Simulation summary

crystal; symmetry; case; measured; functional; calculated smallest direct gap [eV]
3R-WS2; R3m; +1% uniaxial strain along [0001]; unstrained WS2 (3R, R3m): smallest direct gap 2.06 eV (77 K, A exciton transition energy, exciton binding not added); HSE06@PBE; 2.468
CdHgS2; P3m1; -; -; HSE06@PBE; 1.020